DFT results

N substituting for Te in free-standing monolayer 2H-MoTe2 / rev-vdW-DF2 (remark: a lower bound, as the guest's own compounds aren't counted; not checked against measurements) / formation energy when neutral (Mo-rich, with N from N2 gas): 0.42 eV / formation energy when neutral (Te-rich, with N from N2 gas): 0.69 eV
V_O + 2 H near the a-Al2O3/a-InGaZnO4 interface, 1.4 Å deep in a-Al2O3, measured from interface 2 / HSE06 hybrid DFT (remark: one site in one model; a nearby site is lower; a lower state of another sort isn't counted; a lower structure may be missing; not checked against measurements) / binding energy (positive if bound) relative to 2 free H atoms (charge +2 before and after): 5.46 eV / binding energy (positive if bound) relative to 2 free H atoms (Fermi level at the CBM of amorphous InGaZnO4): 5.46 eV
α-Al2O3 [R-3c, No. 167], P(Al), ground-state configuration in each charge state / DD-r2SCAN (remark: not checked against measurements) / relaxation volume (charge +2, Fermi level at the valence band top): -2.2 Å³ / relaxation volume (charge +2, Fermi level at the conduction band bottom): 13.9 Å³ / slope of the formation energy with tensile biaxial strain in the (001) plane (charge +2, Fermi level at the valence band top): 240 meV/% / slope of the formation energy with tensile strain under uniaxial stress along [100] (charge +2, Fermi level at the valence band top): 85 meV/%
gaseous SiMe(CF3), name: methyl(trifluoromethyl)silicon / ωB97M-V//ωB97X-D3(BJ) (remark: not checked against measurements) / vertical ionization energy: 9.37 eV / adiabatic ionization energy: 8.88 eV / vertical electron affinity: 1.06 eV / anion vertical detachment energy: 1.37 eV
the gas-phase reaction AsH2(OtBu) → AsH2(OH) + Me2C=CH2 / transition-state theory on CCSD(T)//PBE0-D3(BJ) (remark: not checked against measurements) / log10 of the high-pressure rate constant in s⁻¹ (200 °C): -12.4 / log10 of the high-pressure rate constant in s⁻¹ (300 °C): -7.8 / log10 of the high-pressure rate constant in s⁻¹ (400 °C): -4.5
initially bare Si(100), with buckled dimers (p(2×2)), then modified (added HBr: 0.8 per nm²), recoil ejection of Br from the surface, kick along the outward normal to the Br atom, which has 1 Br-Si bond to the surface and is outermost, 1.18 nm² cell at 0 K / r2SCAN molecular dynamics (remark: this method missed its lab check on differences between elements' cohesive energies) / threshold recoil energy: 4.77 eV / ratio of the threshold recoil energy to the frozen-atom removal energy: 1.31
amorphous SiBCN (hydrogen content 8 at.%, cell composition Si28B24N54C8H10), one Kr atom / transition-state theory on rev-vdW-DF2 on r2SCAN+rVV10 geometries (remark: not checked against measurements; the glass is a bond-switching model; uncertain by an order of magnitude or more; a real film may be far more permeable) / log10 of the permeability in mol/(m s Pa) (dilute gas, 200 °C, median over 5 cells): -39.0 / log10 of the permeability in mol/(m s Pa) (dilute gas, 400 °C, median over 5 cells): -31.7
α-cristobalite SiO2(101) with 4.9 single silanols per nm², band of the antisymmetric deformation of CH3 bonded to Si (2 modes per cell) at the reacting site after the step O-H* + SiMe2(NMe2)2 → O-SiMe(NMe2)2* + CH4, 1.6 nm² cell / DFT (PBEsol) (remark: not checked against measurements; the product may have lower forms) / infrared intensity (per cell, field normal to the surface): 4.3 km/mol
zinc-blende SiGe, V(Si), an ordered alloy, charge -2, spin 1, about C3v symmetry, nucleus: Si with 4 Ge at 2.40 Å, 6.2 Å from the atom with the most spin, mean of 3 alike / HSE06 hybrid DFT (remark: the ground state is unsure) / net spin on the atom (in its Voronoi cell): 0.011 electrons / net s spin on the atom (in its PAW sphere): 0.001 electrons / net p spin on the atom (in its PAW sphere): 0.004 electrons
a-HfO2 (6.7 OH/nm²), reaction O-H* + MoCl5 → O-MoCl4* + HCl at a full inhibitor layer of 3-hexyne (bound by hexyne + H* → C6H11*; 2.5 per nm²), simulation cell cross-section 1.19 nm² / HSE06-D3(BJ)//r2SCAN+rVV10 (remark: not checked against measurements; one patch of a glass that a learned potential made) / reaction energy (from the separated reactants to the separated products): -0.34 eV
solid Pd(C8H8NO)2 (C8H8NO has SMILES CC([O-])=Cc1ccccn1), P21/c molecular crystal with 2 formula units in the primitive unit cell / PBE0-D4//rev-vdW-DF2 (remark: the same calculation in rev-vdW-DF2 missed its lab check on differences between like compounds; melting and decomposition are ignored; this method overstates metal-organics' vapor pressures, on average over tenfold) / log10 of the vapor pressure in Pa (25 °C): -6.5 / log10 of the vapor pressure in Pa (150 °C): 0.7 / log10 of the vapor pressure in Pa (200 °C): 2.5 / log10 of the vapor pressure in Pa (250 °C): 4.0 / sublimation temperature at a vapor pressure of 1 Torr: 461 K
dicobalt hexacarbonyl tert-butylacetylene adsorbed on hydroxylated monoclinic ZrO2(-111), with 4.5 bridging OH per nm², coverage 0.75 per nm², reacted: 1 of its O on 1 Zr, 1 of its Co on 1 O, rearranged, and in the adsorbate 1 Co-C bond opened and 1 C-C and 1 Co-C bonds formed, and in the surface 1 Zr-O bond opened / r2SCAN+rVV10 (remark: not checked against measurements; other products may be lower) / reactive adsorption energy from the gas (negative if exothermic): -1.50 eV